Calculated properties

Ti5Ge3 (No. 193) was studied in vdW-DF2, where its spin moment of Ti equals 0.00 μB.